Task: estimate the PET-OMat-S+D3(BJ) (machine-learned potential) result for a sheet of HfSe2 (2L, parallel, top-layer Se over bottom-layer Hf).
Answer: bilayer binding energy 0.361 J m-2

Q: What does PET-OMAD-S+D3(BJ) (machine-learned potential) give for a sheet of WS2 (two layers, parallel, S over S)?
A: The bilayer binding energy is 0.620 J m-2.